Computed values

N on O's site in ZnSb2O4 (space group P42/mbc) (site 8g at 0.18 0.68 0.25) was studied in r2SCAN with HSE06 band edges, where its number of unpaired electrons per defect of charge +3 equals 2, its number of unpaired electrons per defect of charge +2 equals 1, its number of unpaired electrons per defect of charge +1 equals 0.00, its number of unpaired electrons per defect of charge 0 equals 1 and its number of unpaired electrons per defect of charge -1 equals 0.00.
Within HSE06 hybrid DFT, the Sc–vacancy complex (ScZr–VO) in monoclinic zirconium(IV) oxide is found to have a (2+/1+) thermodynamic transition level above the valence band edge of 0.34 eV, a (2+/1+) thermodynamic transition level below the conduction band edge of 4.86 eV, a (1+/0) thermodynamic transition level above the valence band edge of 4.01 eV, a (1+/0) thermodynamic transition level below the conduction band edge of 1.20 eV, a (0/1-) thermodynamic transition level above the valence band edge of 4.46 eV and a (0/1-) thermodynamic transition level below the conduction band edge of 0.75 eV.
Within HSE06 hybrid DFT, the (100) facet of barium indium oxide (Ba2In2O5) (space group Pmm2, no. 25) (top layer Ba2O2, then In2O3, from the bulk band edges) is found to have an electron affinity (EA) of 1.4 eV.
N substituting for S (NS) in CsLiHgS2 (space group Cmme, no. 67) was studied in r2SCAN+rVV10 with HSE06 band edges, where its zero-phonon line energy E_ZPL for capture of a hole by the defect with charge -1 equals 2.05 eV, its relaxation energy for hole capture in charge state -1 equals 0.64 eV, its avg. phonon energy (h⁺ capture at q = -1) equals 34 meV, its classical hole capture barrier from the configuration coordinate diagram (initial charge -1) equals 0.79 eV, its vertical emission energy for radiative hole capture by the -1 state equals 1.42 eV and its emission linewidth at 300 K for hole capture by the -1 charge state equals 0.46 eV.
Ta6CN2 (space group P-31m) was studied in r2SCAN meta-GGA, where its NN Ta–C separation equals 2.16 Å and its NN Ta–N separation equals 2.16 Å.
A dilute Cu impurity in Zr3RuO (space group Cmcm, no. 63) was studied in r2SCAN meta-GGA (remark: it replaces Ru; with a chemical potential of -1.31 eV for the replaced atom), where its dissolution energy from the elemental solute equals -0.50 eV.
Within r2SCAN+U, cobalt(II) orthovanadate (Co3V2O8) (space group Cmc2_1, no. 36) is found to have a net magnetization of 0.7 μB per atom.
Within r2SCAN meta-GGA, the AgAlSeS (11-1) surface (space group Cc, no. 9) (top layer Ag, then S and, on the other side, top layer Se, then Al) is found to have a mean E_surf of 0.47 J/m2 and a mean tensile surface stress averaged over in-plane directions of 0.0 N/m.
The (111) surface of half-Heusler ScNiBi (space group F-43m) (ending in Bi over Ni and, on the other side, ending in Sc over Ni) was studied in r2SCAN meta-GGA, where its mean E_surf equals 1.53 J/m2 and its mean tensile surface stress averaged over in-plane directions equals 1.2 N/m.
the KPb2Br5 (001) surface (space group I4/mcm, no. 140) (top layer half a plane of K, then 2 Br) was studied in r2SCAN+rVV10, where its tensile surface stress τ averaged over in-plane directions equals -0.1 N/m.
A vacant Ba site (VBa) in melilite-type dibarium magnesium disilicate (growth conditions giving the lowest defect formation energy) was studied in r2SCAN with HSE06 band edges (remark: further charges may be stable), where its midgap formation energy equals 1.48 eV.
the Mg2Si2As3P (30-1) surface (space group C2, no. 5) (top layer As, then Mg2Si2AsP) was studied in r2SCAN meta-GGA, where its out-of-plane displacement of outer arsenic atoms (positive away from the slab centre) equals 0.30 Å.
Within r2SCAN meta-GGA, the Ba2CaPt7B2 (10-11) surface (space group R-3m, no. 166) (top layer half a plane of Ca, then Pt) is found to have a surface formation energy of 1.3 J/m2.
Ti substituting for Ta (TiTa) in Sr3Ta6Si4O26 (space group P-62m, no. 189) was studied in r2SCAN with HSE06 band edges, where its number of unpaired electrons per defect of charge +2 equals 1, its number of unpaired electrons per defect of charge +1 equals 0.00, its number of unpaired electrons per defect of charge 0 equals 1 and its number of unpaired electrons per defect of charge -1 equals 0.00.
Within r2SCAN+rVV10 with HSE06 band edges, a vacant Mo site (VMo) in 2H-molybdenum(IV) selenide (growth conditions giving the lowest defect formation energy) is found to have a formation energy (charge -4, Fermi level at VBM) of 8.36 eV.
Within r2SCAN meta-GGA, the La3BiO7 (110) surface (space group Cmcm, no. 63) (top layer half a plane of O, then 2 O and La and, on the other side, top layer half a plane of O, then 3 O) is found to have a mean E_surf of 0.98 J/m2, an energy of filled surface states above the top of the valence band of 0.29 eV, an onset of empty surface states below the bulk CB edge of 0.95 eV and a mean tensile surface stress averaged over in-plane directions of 1.7 N/m.